Computed values

When a (11-20)-oriented rhombohedral SrCoGe2 surface in R-3m (4.0 Å slab) is calculated with vdW-DF-cx (remark: doubtful: it includes the strain energy of another functional's geometry), the surface energy is 1.2 J m-2.
When the (100) surface of CdHg2SSe2 in Cmc21 (6.4 Å film) is calculated with r²SCAN, the EA is 4.3 eV.
When Te substituting for S in CdZn3S2Se2 in P-4m2 (1 in 8) is calculated with MS1 (remark: doubtful: it includes the strain energy of another functional's geometry), the ΔE_sub is 0.8 eV.
We ran r²SCAN on Sc_Ca in tetragonal CaPtSiGe2 in I4mm (1 out of 5) and found that its lattice parameter a is 4.360 Å, its unit-cell edge length c is 9.876 Å, its mean distance between the dopant and its 18 nearest neighbours is 3.349 Å and its change in average atomic volume is -1.143 %.
When Mg substituting for V in V in Im-3m (1 in 32) is calculated with r2SCAN+SOC, the ΔE_sub is 1.4 eV.
When a nanosheet of rhombohedral InGeTe3 in R-3 (2 monolayers) is calculated with rVV10, the cleavage energy is 0.4 J m-2.
We ran r²SCAN on La3Pt4Ge2 in C2/m (remark: doubtful: it includes the strain energy of another functional's geometry) and found that its formation enthalpy is -1.2 eV/atom.
We ran r²SCAN on Cd substituting for In (site 1 of 4) in In4Ga4P7As in Cm (1 in 12) and found that its calculated max. energy gap near EF is 0.930 eV and its calculated energy gap between occupied and unoccupied states is 0.000 eV.